First-principles data

Compound  Symmetry  System  Functional  Remark  Result  experiment
orthorhombic cobalt gold silicide CoAuSi2  Pmn21, #31  -  PBEsol  doubtful: it includes the strain energy of another functional's geometry  enthalpy of formation -0.22 eV/atom  -
trigonal Au-Ag compound AuAg2  P-3m1, #164  (10-11)-oriented surface, film thickness 9.6 Å  PBEsol  -  specific surface energy 1.22 J/m²  -
HfWN2  P3  -  r2SCAN  -  density of states within about 0.4 eV of the Fermi energy 0.132 states/eV per atom  -
orthorhombic yttrium scandium nitride YSc4N5  Immm, #71  (010)-oriented surface, film thickness 6.9 Å  PBE  -  IP 3.39 eV  -
Ga6P5As  P3m1  neutral H interstitial, 48-atom cell, from the pure elements  PBEsol  -  E_f 1.84 eV  -
rhombohedral Ni-Al compound NiAl  R-3m, #166  neutral nickel on the aluminum site, +1.6% equibiaxial strain in (0001) ∥ cubic {111}, supercell size: 32 atoms, μ at the Al-rich limit  r2SCAN  -  E_f 1.53 eV  -
trigonal indium gallium phosphide In2GaP3  P3m1, #156  (11-20)-oriented surface, film thickness 8.1 Å  MACE-MPA-0+D3(BJ) (machine-learned potential)  -  specific surface energy 0.77 J/m²  -
orthorhombic ordered Cd0.25Mg0.75O  Amm2, #38  -  GW (G0W0@PBE)  -  calculated band gap 3.33 eV  -
cubic Nb-Au compound Nb3Au  Pm-3n, #223  -  r2SCAN+rVV10  -  ν_H 0.345; polycrystalline P-wave velocity 5.126 km/s; aggregate shear-wave velocity V_S 2.494 km/s; elastic-constant Debye temperature T_D 319.2 K  Debye temperature = 280 K (A15, calorimetric)
TaW6  C2/m  (001) surface, 14.0 Å film  PBE  -  vacuum work function 3.52 eV  -
hexagonal TaSiC2  P63mc, #186  nitrogen on the carbon site (next to 4 Si), 12.5% N-doped  PBE  -  cell length a 3.217 Å; cell parameter along the c axis 21.97 Å; average distance from the dopant site to its 4 nearest neighbors 1.976 Å; ΔV/V (per-atom volumes) -0.890 %  -
KNa2AsO4  I-42m  (100) surface, 14.3 Å film  SevenNet-l3i5 (machine-learned potential)  -  specific surface energy 0.50 J/m²  -